Computed values

tetragonal Ti2CrSi2 (P4/mbm, tetragonal) / r2SCAN + spin-orbit coupling / magnetocrystalline anisotropy K: 0.0072 MJ/m³ / MCA energy: 0.0032 meV per magnetic atom
rhombohedral Mg2MnSnO6 (R3, rhombohedral) / r2SCAN + spin-orbit coupling / magnetocrystalline anisotropy K: -0.011 MJ/m³ / MCA energy: -0.0070 meV per magnetic atom
cubic MnCoRhGa (F-43m, cubic) / r2SCAN + spin-orbit coupling / magnetocrystalline anisotropy K: -0.64 MJ/m³ / MCA energy: -0.10 meV per magnetic atom
VAlAsO (P4/nmm) / r2SCAN + spin-orbit coupling / magnetocrystalline anisotropy K: -0.17 MJ/m³
tetragonal V5MoRu4 (P4/mmm, tetragonal) / r2SCAN + spin-orbit coupling / magnetocrystalline anisotropy K: 0.031 MJ/m³ / MCA energy: 0.0087 meV per magnetic atom
monoclinic HfZrFe (C2/m, monoclinic) / r2SCAN + spin-orbit coupling / magnetocrystalline anisotropy K: 0.093 MJ/m³ / MCA energy: 0.033 meV per magnetic atom
rhombohedral ZnCr2TiO6 (R3, rhombohedral) / r2SCAN + spin-orbit coupling / magnetocrystalline anisotropy K: -0.013 MJ/m³ / MCA energy: -0.0042 meV per magnetic atom
orthorhombic Ti3CrCo2 (Cmmm, orthorhombic) / r2SCAN + spin-orbit coupling / magnetocrystalline anisotropy K: 0.057 MJ/m³ / MCA energy: 0.0097 meV per magnetic atom / μ₀H_a: 0.46 T